First-principles data

CrNbCN (P4/mmm), +0.8% biaxial strain in the (001) plane / PBEsol / average DOS within approximately ±0.4 eV of the Fermi level: 0.384 states/eV per atom / maximum local spin moment: 2.364 μ_B / strain-induced change in total energy: 2.258 meV per atom / mean in-plane stress σ∥ (positive = tensile): 4.769 GPa
Cd4Zn6TeS3Se6 (Pm) / Stillinger-Weber (force field) / volume: 24.4 Å3/atom
AgAsSe (P2_1/m) / PBEsol / volume: 20.2 Å3/atom
Ta2Si (I4/mcm), -1.6% uniaxial strain along [100] / HSE06 / average DOS within approximately ±0.2 eV of the Fermi level: 0.378 states/eV per atom / strain-induced change in total energy: 3.391 meV per atom / tension-positive uniaxial stress: -4.051 GPa
Nb3TaTi (Fmm2), constrained to the TiTaW3 lattice / r2SCAN / average DOS within approximately ±0.2 eV of the Fermi level: 1.395 states/eV per atom
TaSiC2 (P3m1) / TPSS / calculated bandgap energy: 0.00 eV
CuTa2Ti (P4mm) / PET-OMat-S (machine-learned potential) / heat of formation: 0.04 eV atom⁻¹
ZnCu2RuSc4 (R-3m) / HSE06 / average DOS within approximately ±0.2 eV of the Fermi level: 0.513 states/eV per atom
ZrGe2O6 (P-31m) / LDA (remark: doubtful) / directional harmonic mean hole mass ⟨1/mh*⟩⁻¹: 1.842 mₑ
ZnMg2O3 (I4/mmm), -1% (100) biaxial strain / PBEsol (remark: doubtful) / directional harmonic mean hole mass ⟨1/mh*⟩⁻¹: 0.841 mₑ
Zr2Nb2Cr6CoNi (P2/m) / r²SCAN+rVV10 / heat of formation: 0.11 eV atom⁻¹
WSe2 (P-6m2), +3% biaxial strain in the (0001) plane, other dimensions held / r²SCAN+D3(BJ) / electron effective mass m*: 0.44 mₑ